{"compound": "MgCd3S3Se", "space_group": "Pmmm", "system": "+1.5% biaxial strain in the (100) plane, other dimensions held", "method": "DFT-HSE06", "mean NN distance [Å]": 2.729, "minimum first-shell distance around S [Å]": 2.715, "first-shell S bond distance (max.) [Å]": 2.789}
{"compound": "Pd4Ag3Sn2", "space_group": "C2/m", "system": "on the lattice of Pd4Cu3Sn2", "method": "DFT-PBEsol", "mean NN distance [Å]": 2.666, "average nearest-neighbor distance at the 12-coordinate Ag site [Å]": 2.757}
{"compound": "HfZrIr2Co2In2", "space_group": "P-4m2", "system": "-2.4% biaxial strain in the (001) plane, other dimensions held", "method": "DFT-PBEsol", "mean NN distance [Å]": 2.698, "minimum first-shell distance around In [Å]": 2.694, "first-shell In bond distance (max.) [Å]": 2.712}
{"compound": "Ti3S3Se2Te", "space_group": "P3m1", "system": "on the lattice of Mo3S3Se2Te", "method": "rev-vdW-DF2", "mean NN distance [Å]": 2.490, "average nearest-neighbor distance at the 6-coordinate Ti site [Å]": 2.517}
{"compound": "CoPtPd6Si8", "space_group": "Pm", "system": "on the lattice of CoPtNi6Si8", "method": "DFT-PBEsol", "mean NN distance [Å]": 2.298, "average nearest-neighbor distance at the 10-coordinate Pd site [Å]": 2.497}
{"compound": "Co3CuNi4", "space_group": "P4/mmm", "system": "on the lattice of Co3CuAl4", "method": "DFT-PBEsol", "mean NN distance [Å]": 2.462, "mean first-shell distance at the Ni site [Å]": 2.560}
{"compound": "SbSe2", "space_group": "C2/m", "system": "on the lattice of AsSe2", "method": "HSE06+D3", "remark": "doubtful: the cell's symmetry or starting geometry may have kept it from a lower structure", "mean NN distance [Å]": 2.493, "average nearest-neighbor distance at the 3-coordinate Sb site [Å]": 2.759}
{"compound": "LuSeO3F", "space_group": "P-1", "system": "-1.5% biaxial strain in the (001) plane, other dimensions held", "method": "DFT-r2SCAN", "mean NN distance [Å]": 1.845, "minimum first-shell distance around O [Å]": 1.675, "first-shell O bond distance (max.) [Å]": 1.730}
{"compound": "BaRhO6Br", "space_group": "P312", "system": "on the lattice of BaRhO6I", "method": "DFT-r2SCAN", "remark": "doubtful: two programs disagree under PBEsol", "mean NN distance [Å]": 2.009, "average nearest-neighbor distance at the 6-coordinate Br site [Å]": 1.913}
{"compound": "β-Y2NCl3", "system": "+2.4% uniaxial strain along [010], other dimensions held", "method": "DFT-r2SCAN", "mean NN distance [Å]": 2.512, "minimum first-shell distance around N [Å]": 2.232, "first-shell N bond distance (max.) [Å]": 2.319}
{"compound": "ordered Hg0.5Zn0.5Se", "space_group": "Cm", "system": "+1.5% uniaxial strain along [11-20], other dimensions held", "method": "DFT-HSE06", "mean NN distance [Å]": 2.530, "minimum first-shell distance around Se [Å]": 2.467, "first-shell Se bond distance (max.) [Å]": 2.659}
{"compound": "LaCdPS", "space_group": "R-3m", "system": "+5.4% shear strain between [0001] and [1-100]", "method": "DFT-r2SCAN", "mean NN distance [Å]": 2.725, "minimum first-shell distance around P [Å]": 2.692, "first-shell P bond distance (max.) [Å]": 2.749}